Simulation summary

At the r2SCAN meta-GGA level, orthorhombic Ir<sub>2</sub>NbNi<sub>4</sub>Ta (Amm2) shows a mean Bader charge (Ta) of 1.53 e, a mean Bader charge (Nb) of 1.47 e, a mean Bader charge (Ni) of -0.25 e and a mean Bader charge (Ir) of -1.00 e.